Calculated properties

Task: estimate the r²SCAN+U+rVV10 result for rhombohedral K6Li2MnW6O24·12H2O (space group #166).
Answer: ρ_calc 3.95 g/cm³ and energy relative to the most stable decomposition products 6 meV atom⁻¹